Task: estimate the r2SCAN meta-GGA result for orthorhombic CoNa₂Se₂ (Ibam, #72).
Answer: slowest magnon speed 2.3 km/s

Task: estimate the r2SCAN meta-GGA result for Fe2ZnAl3 (P4/mmm) (remark: The state that began with all its spins parallel has lost its moments, and lies 73 meV per spin above this order in r2SCAN, which is far less than parallel spins do in the model. So its spins don't follow the model, and none of these values can be relied on).
Answer: slowest magnon speed 100 km/s

Q: What does r2SCAN meta-GGA give for TbCoSi (Pnma) (remark: The state that began with all its spins parallel has moments of quite other sizes, and lies 35 meV per spin above this order in r2SCAN, which is far less than in the model. So its spins don't follow the model, and none of these values can be relied on)?
A: The slowest magnon speed is 40 km/s.

Q: What does r2SCAN meta-GGA give for orthorhombic MnCoMg₁₄O₁₆ (Pmmm, #47)?
A: The slowest magnon speed is 0.82 km/s.

Task: estimate the r2SCAN meta-GGA result for monoclinic CrSrO₃ (P2₁/m, #11).
Answer: slowest magnon speed 17 km/s